Computed values

Calculations on an O vacancy with added S near the interface of amorphous HfO2 on amorphous SiO2 (0.3 Å into the amorphous HfO2 from interface 1) with TASK (remark: one site in one model; one charge is only metastable; the glass itself may hold the carrier; includes a wider rearrangement of the stack; an unsure charge correction; the same calculation in HSE06 missed its lab check) yield an E(+4/+3) − EV, with EV of amorphous HfO₂ of -0.14 eV.
With DFT (r2SCAN), we obtain for V_O + 2 H near the a-HfO₂/a-Al₂O₃ interface (0.1 angstroms inside the Al₂O₃ (amorphous) from interface 1) (remark: one site in one model; a metastable level in HSE06; a nearby site is lower; a lower state of another sort isn't counted; the same calculation in HSE06 missed its lab check) an E(+2/+1) − EV, with EV of amorphous HfO₂ of 3.94 eV.